{"formula": "layered hexagonal (held flat) AlN with Sc on 33.3% of the cation sites", "case": "stress-free, one quasi-random Al32Sc16N48 cell", "xc": "r2SCAN+rVV10", "mean qB(Al) [e]": 2.51, "mean qB(Sc) [e]": 1.88, "mean qB(N) [e]": -2.30}
{"formula": "layered hexagonal (held flat) AlN with Ca on 25% of the cation sites and Ti on 25% of the cation sites", "case": "stress-free, one quasi-random Al24Ca12Ti12N48 cell", "xc": "r2SCAN+rVV10", "mean qB(Al) [e]": 2.50, "mean qB(Ca) [e]": 1.41, "mean qB(Ti) [e]": 2.03, "mean qB(N) [e]": -2.11}
{"formula": "wurtzite-phase Al0.67Sc0.33N in which arsenic occupies 4.17% of the anion positions", "case": "zero external stress, random alloy modelled by one Al32Sc16N46As2 SQS", "xc": "r2SCAN+rVV10", "mean qB(Al) [e]": 2.48, "mean qB(Sc) [e]": 1.87, "mean qB(N) [e]": -2.29, "mean qB(As) [e]": -2.01}
{"formula": "wurtzite Al0.67Sc0.33N co-doped with Ca (2.08% of cation sites) and Hf (2.08% of cation sites)", "case": "zero external stress, random alloy modelled by one Al30Sc16HfCaN48 SQS", "xc": "r2SCAN+rVV10", "mean qB(Al) [e]": 2.49, "mean qB(Sc) [e]": 1.88, "mean qB(Ca) [e]": 1.42, "mean qB(Hf) [e]": 2.35, "mean qB(N) [e]": -2.26}
{"formula": "zb-AlN:Zn,Ti with Zn on 16.7% and Ti on 16.7% of cation sites", "case": "zero external stress, random alloy modelled by one Al32Zn8Ti8N48 SQS", "xc": "r2SCAN+rVV10", "mean qB(Al) [e]": 2.49, "mean qB(Ti) [e]": 2.02, "mean qB(Zn) [e]": 1.08, "mean qB(N) [e]": -2.18}
{"formula": "wz-AlN with a cation-site B concentration of 4.17%", "case": "(0001)-oriented film at -1% biaxial strain, single Al46B2N48 special quasirandom structure", "xc": "r2SCAN+rVV10", "mean qB(Al) [e]": 2.50, "mean qB(B) [e]": 2.20, "mean qB(N) [e]": -2.49}
{"formula": "zinc blende Al0.75Sc0.25N with Y on 16.7% of the cation sites", "case": "stress-free, one quasi-random Al28Sc12Y8N48 cell", "xc": "r2SCAN+rVV10", "mean qB(Al) [e]": 2.48, "mean qB(Sc) [e]": 1.85, "mean qB(Y) [e]": 1.94, "mean qB(N) [e]": -2.23}
{"formula": "AlN in the flat-layer P6_3/mmc-type hexagonal structure (planarity imposed), with Mg on 25% and Ti on 25% of cation sites", "case": "zero external stress, random alloy modelled by one Al24Mg12Ti12N48 SQS", "xc": "r2SCAN+rVV10", "mean qB(Al) [e]": 2.52, "mean qB(Mg) [e]": 1.71, "mean qB(Ti) [e]": 2.05, "mean qB(N) [e]": -2.20}